BiW (Pmma) by r2SCAN+rVV10 → density 13.21 g/cm³, E_compound − E_competing phases 67 meV per atom, crystal binding energy relative to isolated atoms 5.40 eV atom⁻¹, density of states at the Fermi level 0.46 per eV per atom
rock-salt NbC (Fm-3m), spin polarisation off by DFT (r2SCAN) → density 7.74 g/cm³, crystal binding energy relative to isolated atoms 7.66 eV atom⁻¹, density of states at the Fermi level 0.35 per eV per atom [experiment: NbC (NaCl-type, Fm-3m): cohesive energy = 8.145 eV per atom; NbC (cubic, Fm-3m): density = 7.82 g/cm³ (298 K)]
ZrMgSe3 (I41/amd) by r2SCAN+rVV10 → density 4.59 g/cm³, E_compound − E_competing phases 53 meV per atom, crystal binding energy relative to isolated atoms 4.66 eV atom⁻¹
MnO (Pca21) by r2SCAN+U → density 4.35 g/cm³, E_compound − E_competing phases 23 meV per atom [experiment: MnO (manganosite, Fm-3m): density = 5.36 g/cm³ (specific gravity of mineral)]
CoScSe (Pnma) by r2SCAN+rVV10 → density 6.97 g/cm³, crystal binding energy relative to isolated atoms 4.80 eV atom⁻¹, density of states at the Fermi level 0.058 per eV per atom
ordered FeGa1.5Al2.5 (P4/nmm) by DFT (r2SCAN) → density 5.16 g/cm³, E_compound − E_competing phases 87 meV per atom, crystal binding energy relative to isolated atoms 3.66 eV atom⁻¹, density of states at the Fermi level 0.21 per eV per atom
CrSb2O7 (C2/c) by r2SCAN+U+rVV10 → density 6.26 g/cm³, density of states at the Fermi level 0.112 per eV per atom
AlCuMn2 (Fm-3m) by DFT (r2SCAN) → density 6.13 g/cm³, E_compound − E_competing phases 88 meV per atom, crystal binding energy relative to isolated atoms 3.62 eV atom⁻¹, density of states at the Fermi level 0.43 per eV per atom
Al4Ge3 (C2221) by DFT (r2SCAN) → density 3.58 g/cm³, E_compound − E_competing phases 36 meV per atom, crystal binding energy relative to isolated atoms 3.68 eV atom⁻¹, density of states at the Fermi level 0.10 per eV per atom
AlSr2SbO5 (P-1) by DFT (r2SCAN) → density 4.61 g/cm³, E_compound − E_competing phases 29 meV per atom, crystal binding energy relative to isolated atoms 5.42 eV atom⁻¹
SnInSb (I-4m2) by r2SCAN+rVV10 → density 5.58 g/cm³, E_compound − E_competing phases 123 meV per atom, crystal binding energy relative to isolated atoms 2.98 eV atom⁻¹, density of states at the Fermi level 0.14 per eV per atom
Ru4Co3NaO12 (Im-3) by DFT (r2SCAN) → density 6.55 g/cm³, E_compound − E_competing phases 47 meV per atom, crystal binding energy relative to isolated atoms 4.97 eV atom⁻¹, density of states at the Fermi level 0.20 per eV per atom
OsReMo3Ta3 (Ia-3) by DFT (r2SCAN) → density 15.40 g/cm³, E_compound − E_competing phases 119 meV per atom, crystal binding energy relative to isolated atoms 7.29 eV atom⁻¹, density of states at the Fermi level 0.41 per eV per atom
Sc2PbSe4 (Pnma) by r2SCAN+rVV10 → density 5.97 g/cm³, E_compound − E_competing phases 5 meV per atom, crystal binding energy relative to isolated atoms 4.79 eV atom⁻¹ [experiment: Sc2PbSe4 (orthorhombic): density = 5.9808 g/cm³ (calculated from lattice parameters, X-ray diffraction)]
Ni4Ca5NaO12 (C2) by r2SCAN+U → density 4.40 g/cm³
ScSiBi4 (C2/m), no spin by r2SCAN+rVV10 → density 8.55 g/cm³, crystal binding energy relative to isolated atoms 3.40 eV atom⁻¹, density of states at the Fermi level 0.391 per eV per atom